Computed values

According to RPBE, rock-salt strontium sulfide (Fm-3m) (remark: of the electrons alone, at long wavelengths) has a refractive index of 2.11 and a birefringence of 0.000. In experiments on it, the refractive index is 2.11 (at 590 nm).
At the HSEsol level, Nb4 O15 Sr5 (P-3c1) (remark: of the electrons alone, at long wavelengths) shows a refractive index of 2.07 and a birefringence of 0.124.
According to DFT (PBEsol), rutile (titanium dioxide) (structure relaxed at the r²SCAN level) (remark: on the structure from r²SCAN, of the electrons alone, at long wavelengths) has a refractive index of 2.81 and a birefringence of 0.255. Experimentally, it has a refractive index of 2.903 (rutile, at 589 nm, higher of two principal indices) and a size of the birefringence of 0.279 (rutile, single crystal, at 650 nm).
According to hybrid DFT (HSE06), lithium metagermanate (Li2GeO3) (Cmc21) (remark: of the electrons alone, at long wavelengths) has a refractive index of 1.66 and a birefringence of 0.0314. When it is measured, the refractive index is 1.73 (orthorhombic, at 589 nm).